When the etch step *RuF4 + *F → RuF5(g) (the Ru is an adatom, and takes F from the terrace) on RuAl(110) surface carrying 1.0 F atoms per nm² on its terrace (1.00 nm² slab cell) is calculated with r²SCAN+rVV10 (remark: not checked against measurements; its electronic state is in doubt; r2SCAN+rVV10's magnetism here may be an artefact), the reaction energy (to the adsorbed product in its lowest form found) is 1.12 eV.
When the reaction Co(CH3CH(CH3)NCHCNCH(CH3)CH3)* → Co* + CH3CH(CH3)NCHCNCH(CH3)CH3* on Co/Si-terminated CoSi(100) precovered with 12.8 Si per nm² (slab cell with a surface area of 1.56 nm²) is calculated with rev-vdW-DF2 (remark: this method puts whole depositions too far uphill; the surface itself rearranges; the layer rearranges into a higher form than its reference, and a lower one may exist), the reaction energy (each species adsorbed separately) is -0.14 eV.
When the reaction O-Hf(NMe2)3* + OH → O-Hf(NMe2)2(OH)* + NMe2 (ligand's substitution by a radical; following O-H* + Hf(NMe2)4 → O-Hf(NMe2)3* + HNMe2; the grafted Hf is bonded to two O of the surface) on hydroxylated monoclinic HfO2(-111) with 2.3×10¹⁴ cm⁻² terminal and 2.3×10¹⁴ cm⁻² bridging OH groups (in-plane supercell area 1.31 nm²) is calculated with HSE06-D3(BJ)//r²SCAN+rVV10 (remark: not checked against measurements), the reaction energy (from the separated reactants to the separated products) is -1.74 eV.
We ran r²SCAN+rVV10//rev-vdW-DF2 on the reaction Ti(NH3)CpCl3* → Ti(HCl)(NH2)CpCl2* on N/Ti-terminated TiN(100) (remark: this method puts whole depositions too far uphill) and found that its reaction energy (each species adsorbed separately) is 1.39 eV.
We ran optB88-vdW//rev-vdW-DF2 on the reaction cyclo[CCHCHCHCH]* → CHCHCHCHC* on Al/Cu-terminated θ-CuAl2(101) (remark: not checked against measurements) and found that its reaction energy (each species adsorbed separately) is 0.58 eV.
When the reaction Rh(CH2CHCH2)2* → Rh(CH2CHCH2)(CH2CHCH)* + H* on Rh(100) is calculated with r²SCAN+rVV10//rev-vdW-DF2 (remark: this method puts whole depositions too far uphill), the reaction energy (each species adsorbed separately) is -0.20 eV.
When the etch step (*Si)2(*SiH)SiH → the surface without it + SiH2(g) (SiH2 leaving, with its neighbour's H) on H-terminated Si(100)-(2×1) (one H per dimer atom) (A_cell = 1.18 nm²) is calculated with rev-vdW-DF2//r²SCAN+rVV10 (remark: r2SCAN+rVV10 missed its lab check on desorption; for the first to leave a perfect terrace), the reaction energy (to the separated products) is 6.13 eV.
When the reaction Si-Si + H2S → Si-SH + H-Si of one molecule with one Si-Si bond in silicon (amorphous, hydrogenated, 10 at.% H, cell formula H12Si108) (single site chosen for low TS energy: bond length 2.39 Å, attacked Si bound to 4 Si, leaving Si bound to 4 Si at 94°, 120° and 124° to the reacting bond) is calculated with r²SCAN on r²SCAN+rVV10 geometries (remark: the same calculation in r2SCAN+rVV10 missed its lab check on reaction energies; a learned potential made the glass; some cells of the glass have a lower form), the reaction energy (from the free gas and the empty glass, negative if favourable) is 0.34 eV.
We ran rev-vdW-DF2 on SiCl3OC(CH3)(CHC(CH3)(O))* → SiCl2OC(CH3)(CHC(CH3)(O))* + Cl* on Co/Si-terminated CoSi2(110) (remark: not checked against measurements; a lower, chelated state may have been missed) and found that its reaction energy (each species adsorbed separately) is -0.86 eV.
We ran rev-vdW-DF2//r²SCAN+rVV10 on the etch step (*Ge)(*GeH)2Ge• + ClF3(g) → (*Ge)(*GeH)2GeF + ClF2(g) (the dangling bond taking F from ClF3) on H/Ge(110) at a coverage of one H on every top-layer Ge atom (A_cell = 1.36 nm²) (remark: not checked against measurements; other bonds change too) and found that its reaction energy (from the separated reactants to the adsorbed products, before desorption) is -4.56 eV.
We ran rev-vdW-DF2 on Ta(CH3OH)(CH3O)2(NH2)(ads) → Ta(CH3O)2(NH2)(ads) + CH3OH(ads) on ε-TaN(10-11) (N termination) (remark: this method puts whole depositions too far uphill) and found that its reaction energy (each species adsorbed separately) is -0.65 eV.
We ran ωB97M-V//r²SCAN+rVV10 on the reaction H* + H* → H2(g) (recombinative desorption) at two bonded surface atoms (Ga-H and N-H) on otherwise adsorbate-free GaN(10-10) slab with an applied in-plane strain of −1.5% (in-plane supercell area 1.28 nm²) (remark: not checked against measurements) and found that its reaction energy (to the separated products) is 2.07 eV, its reaction energy (to the adsorbed products, before desorption) is 1.88 eV and its desorption energy of the gaseous product is 0.19 eV.
We ran optB88-vdW//rev-vdW-DF2 on cyclo[CH(SiI2)CHCHCHCH]* → Cp(ads) + SiI2* on the Si-terminated (110) surface of Mo5Si3 (remark: not checked against measurements) and found that its reaction energy (each species adsorbed separately) is 0.23 eV.
When the reaction cyclo[C(CH3)CH2CH2CHCH]* → MeCpH* + H* on Si-terminated ZrSi2(021) (axes c < a < b) (MeCpH: 1-methylcyclopentadiene) is calculated with r²SCAN+rVV10//rev-vdW-DF2 (remark: not checked against measurements), the reaction energy (each species adsorbed separately) is -0.23 eV.
When the reaction Hf-O + H2 → Hf-H + H-O of one molecule with one Hf-O bond in HfAl2O5 in the amorphous state (one representative scissile bond (2.11 Å), attacked Hf centre bound to 8 O, leaving-group O bound to 2 Al and 1 Hf at 106° and 113° to the scissile bond) is calculated with r²SCAN on r²SCAN+rVV10 geometries (remark: the same calculation in r2SCAN+rVV10 missed its lab check on reaction energies; a learned potential made the glass; other bonds change too; the search is unsure in glasses with a metal; the attacked bond doesn't fully break), the reaction energy (from the free gas and the empty glass, negative if favourable) is 2.04 eV.
We ran RPBE//rev-vdW-DF2 on the elementary step CH3CHCH2* → CH3CHCH* + H* on the Al/Cu-terminated η2-CuAl(001) surface, with cell axes ordered b < c < a (remark: not checked against measurements) and found that its reaction energy (each species adsorbed separately) is 0.70 eV.